| formula | space group | system | method | remark | electron affinity [eV] |
|---|---|---|---|---|---|
| NiO2 | - | S substituting for O in a sheet, 1 in 24 | HISS | doubtful | 6.30 |
| ordered YAs0.5Sb0.5 | P6_3/mmc | (11-20) slab, 8.3 Å thick | HSE06 | - | 3.78 |
| ScCuOS | P4/nmm | (100) surface, 14.4 Å film | r²SCAN+D3(BJ)-ATM | doubtful: the cells may differ in a second way, such as a distortion that only some of them made, so their differences needn't come from the stated change | 2.37 |
| magnesium lead tin sulfide MgPbSnS3 | P3m1 | (11-20) slab, 4.0 Å thick | r²SCAN | - | 2.59 |
| lead tin sulfide PbSnS2 | Pmmn | (100) slab, 8.2 Å thick | WC | - | 3.52 |
| Cd3Se2Te3Zn2 | Imm2 | (100) slab, 8.7 Å thick | LDA | - | 4.29 |
| Cd4MgSeTe4 | Cm | (010) slab, 4.5 Å thick | LDA | - | 3.57 |
| zirconium sulfide ZrS2 | - | 2D sheet | LDA+U | - | 5.51 |